the Σ5 (210)[001] symmetric tilt grain boundary in fcc Al, pulled along its normal at 0 K with the lateral lattice held, 32-site bicrystal 4.0 Å across at its narrowest with boundaries 15 Å apart, 450 eV cutoff, strain counted from the clean bicrystal's length, tension positive by r2SCAN meta-GGA -> normal stress at 0% elongation -0.2 GPa, normal stress at 3% elongation 3.2 GPa, normal stress at 6% elongation 6.1 GPa, normal stress at 9% elongation 8.4 GPa, normal stress at 12% elongation 9.5 GPa, normal stress at 15% elongation 10.3 GPa
Σ9 (114)[1-10] symmetric tilt bicrystal of bcc W with interstitial C at the grain boundary, 1 C/(0.21 nm² GB), tension ⊥ GB, T = 0 K, fixed lateral cell, 34-site bicrystal, min. width 4.5 Å, GB–GB distance 13 Å, ε vs. clean bicrystal length, tension > 0 by RPBE -> normal stress at 0% elongation -3.1 GPa, normal stress at 3% elongation 9.6 GPa, normal stress at 6% elongation 19.8 GPa, normal stress at 9% elongation 27.7 GPa, normal stress at 12% elongation 33.3 GPa, normal stress at 15% elongation 37.1 GPa